- TiLi2N2 (P-3m1, #164): DFT (r2SCAN) calculated least direct gap 1.77 eV
- Ta4Cu2O11 (C2/c, #15): hybrid DFT (HSE06) volume 12.2 Å³ per atom
- NiScGe (Pnma, #62): phonons alone in r²SCAN, at 300 K mean free path of electrons at 300 K in r2SCAN 5.8 nm
- Sc4TeS2(01-18) surface (R-3m, #166): r²SCAN+rVV10 work function 3.06 eV
- DyRb2P5O15(110) surface (Cc, #9): DFT (r2SCAN) surface energy 0.65 J/m²
- Co4Fe3Ge2(01-13) surface (P-3m1, #164): DFT (r2SCAN) work function 4.74 eV
- chalcopyrite zinc silicon diarsenide: PBEsol, with HSE06's band energies weighted electron mobility, the mobility times the density-of-states mass to the power 3/2 190 cm²/(V s), electron mobility along c 270 cm²/(V s)
- Zn10LaCa(001) surface (Pmmm, #47): DFT (r2SCAN) surface energy 1.04 J/m²
- MnWO4 (P2/c): r²SCAN+rVV10 net magnetic moment 0.00 μB per atom
- Y3AlS6 (Cmc21): perturbation theory (r²SCAN) electronic permittivity, as AMSET was given it 5.7
- MgZn4S5 (Cmc21): DFT (r2SCAN) formation energy -1.11 eV per atom
- rock-salt BaTe (Fm-3m): HSEsol formation energy -2.05 eV per atom [measured: formation enthalpy -64.4 kcal/mol (298 K)]
- perovskite TiYO3 (Pnma, #62): Boltzmann equation in r²SCAN+U (remark: without scattering by spins) ratio of the lattice thermal conductivity in r2SCAN+U at 300 K in the best direction to that in the worst 1.09, lattice thermal conductivity in r2SCAN+U at 300 K in the worst direction 5.83 W/(m K), mean lattice thermal conductivity at 300 K by the Boltzmann equation in r2SCAN+U 6.03 W/(m K)
- BaCu4TiO17P4 (P4212, #90): r²SCAN+U highest vibration at Γ, without the longitudinal shift 1161 cm⁻¹, share of the strongest infrared line in the strength of all 36 %, strength of the strongest infrared line 7649 km/mol per formula unit, strength per volume of all the infrared lines 63.90 km/mol per Å³, frequency of the strongest infrared line 1027 cm⁻¹
- Sr3AsP2 (P-62m, #189), temperature: 600, bands: hse06, carriers: holes, doping: 19: strained cells' levels (r²SCAN, without spin-orbit coupling) holes' deformation potential 2.5 eV
- AuTi3N (Pm-3m, #221): DFT (r2SCAN) volume 13.9 Å³ per atom